Calculated properties

## a-InGaO (In:Ga = 2:1), O atom (bonded to 2 In and 1 Ga; 3.70 Å from the defect) at an O vacancy holding one H (charge -1; as H on metal; the missing O was bonded to 4 In; nearest metals In at 2.1 Å, In at 2.2 Å, In at 2.3 Å, In at 2.4 Å and Ga at 2.7 Å)
LAK on r2SCAN geometries results
remark: such values missed their lab check; a learned potential made the glass; it may ionize in a larger cell; metals trap two of the electrons, and in HSE06 such forms are almost never as stable as charge +1
quadrupole coupling C_Q of ¹⁷O: 4.71 MHz

## 4H-SiC [P63mc], Os on Si's site, 4H polytype, charge +1, spin 1/2, on the quasi-cubic site of Si, about Cs symmetry, nucleus: Si with 4 C at 1.87 to 1.91 Å, 3.09 Å from the atom with the most spin, mean of 2 alike
DD-PBE0 on HSE06 geometries results
net spin on the atom (in its Voronoi cell): 0.019 electrons